ωB97M-V/SMD//B3LYP-D4 run on second transition state in the aqueous oxidation of the Si-Ge bond of SiH(GeH3)2-GeH3 (a cluster model of SiGe) by H2O2 with HF, 3 further explicit waters, etchant at 1 mol/L, its parts already together, multistep oxidation; at this point: Ge-O forms, Si-Ge breaks, O-O breaks and 2 H transfers finished: WBI of the Si–Ge bond to the leaving group = 0.69, IAO net charge q(Si) of the central atom = 0.52 e, q_IAO(leaving Ge) = 0.17 e
r²SCAN+rVV10 run on a-GeSe, reaction Ge-Ge + H2O → Ge-OH + H-Ge of one molecule with one Ge-Ge bond, at one 2.56 Å bond picked as typical, with the attacked Ge bonded to 1 Se and 2 Ge, and the leaving Ge to 1 Se and 3 Ge at angles of 98°, 128° and 132° to the bond (remark: not checked against measurements; a learned potential made the glass; other bonds change too; includes a lasting rearrangement of the glass) finished: insertion energy of the intact molecule from the gas phase to a site beside the bond in the empty glass = -0.11 eV
optB88-vdW//rev-vdW-DF2 run on TiF₄ + SiI₃ → TiF₃ + SiFI₃ reaction with all species adsorbed on Si/Ti-terminated Ti₅Si₃(0001) (remark: the same calculation in rev-vdW-DF2 missed its lab check; the program warned about an electronic state) finished: Ea relative to separately adsorbed reactants = 1.84 eV
DFT (r2SCAN) run on non-crystalline In-Ga oxide of metal composition In:Ga = 2:1, O atom (bonded to 3 In and 1 Ga; 2.90 Å from the defect) at an O vacancy holding one H (charge +1; as H on metal; the missing O was bonded to 2 In and 1 Ga; nearest metals Ga at 1.9 Å, In at 2.1 Å, In at 2.7 Å, In at 3.3 Å and In at 3.5 Å) (remark: such values missed their lab check; a learned potential made the glass; the sign means little, as η is near 1) finished: nuclear quadrupole coupling constant C_Q of ¹⁷O = -1.32 MHz, quadrupolar asymmetry parameter ηQ = 0.91
hybrid DFT (HSE06) run on α-quartz SiO₂, S-on-O substitution paired with a Sn-on-Si substitution, charge +3, spin 1/2, about C1 symmetry, nucleus: O with 1 S at 1.55 Å and 1 Si at 1.74 Å, 1.55 Å from the atom with the most spin finished: integrated p spin density inside the atomic PAW sphere = 0.120 electrons
r²SCAN with half a core hole run on amorphous In₂O₃, O atom (neighbours In at 2.15 Å (which has 5 O), In at 2.16 Å (5 O), In at 2.27 Å (4 O), In at 2.33 Å (6 O); 2.94 Å from the defect) at an O vacancy (charge 0; the missing O was bonded to 3 In; nearest metals In at 1.9 Å, In at 2.0 Å, In at 2.3 Å, In at 2.5 Å and In at 3.4 Å), 1 eV broadening, energy scale calibrated to ZnO's measured peak (remark: not checked against measurements; a learned potential made the glass; it may ionize in a larger cell; includes a lasting rearrangement of the glass) finished: O K-edge XAS peak cross-section (1st of 2 peaks) = 1.02 Mb, O K-edge XANES peak height (absolute cross section, 2nd of 2 peaks) = 0.98 Mb
ωB97M-V/SMD//B3LYP-D4 run on the aqueous cleavage of the Mo-O bond of MoO2(OH)-OMoO2OH (a cluster model of MoO3) by acid hydrolysis with H3O⁺, 1 further explicit water, etchant at 1 mol/L, hydrolysis (remark: this method missed its lab check; rough, as its top isn't a saddle; the metal has fewer neighbors than in many solids, so may react far more easily than its film; the metal may hold too few waters; with so few waters the barrier may be far off; ωB97M-V's barriers on metals are below measured ones; forms with a further bridge, which can be much lower, were left out) finished: effective activation Gibbs energy at 25 °C (maximum rise above the lowest preceding minimum, reactants included) = 54.1 kJ/mol, log10 of the pseudo-first-order Eyring rate constant per bond in s⁻¹ at 25 °C and 1 mol/L etchant = 3.3
r²SCAN with HSE06 band edges run on cubic ZnS, Ru interstitial defect (remark: a lower state may be missing; a charge may not be stable) finished: lowest stable defect charge state = -2 e
PBE0-D3(BJ)//ωB97X-D3(BJ) run on gas-phase ion-pair formation e⁻ + Bi(NMe2) → Bi⁻ + NMe2⁺ (rearranged) + e⁻ (remark: not checked against measurements; a ground state's spin is unsure) finished: thermodynamic threshold (T = 0 K) = 6.31 eV
RPBE//rev-vdW-DF2 run on adsorbed OOH on Rh(111) with preadsorbed Cl at 6.0 atoms/nm², 1.01 nm² cell (remark: the same calculation in rev-vdW-DF2 missed its lab check on clean surfaces; an adsorbed state may be short-lived; a bond is so stretched that an adsorbate may be little more than its pieces; includes a transfer of charge that depends on the cell, and is probably overstated) finished: adsorption energy difference from the bare surface (positive if weaker) = 0.46 eV
transition-state theory with Eckart tunneling on ωB97M-V//ωB97X-D3(BJ) run on the gas-phase protolysis Ga(C2H5)3 + CH3CH2OH → Ga(CH3CH2O)(C2H5)2 + C2H6 (remark: this method missed its lab check on rates) finished: log10 rate constant (cm3 molecule-1 s-1, 100 °C, high-P limit) = -19.1, log10 rate constant (cm3 molecule-1 s-1, 200 °C, high-P limit) = -18.4, log10 rate constant (cm3 molecule-1 s-1, 300 °C, high-P limit) = -17.8, log10 rate constant (cm3 molecule-1 s-1, 400 °C, high-P limit) = -17.4
a collision-limit estimate on ωB97M(2)//PBE0-D3(BJ) run on gas-phase reaction Hf(OMe)3(SMe) → Hf(OMe)3 + SMe (remark: not checked against measurements) finished: log₁₀ of the upper-bound high-pressure-limit rate coefficient in s⁻¹ at 200 °C = -21.9, log₁₀ of the upper-bound high-pressure-limit rate coefficient in s⁻¹ at 300 °C = -14.7, log₁₀ of the upper-bound high-pressure-limit rate coefficient in s⁻¹ at 400 °C = -9.6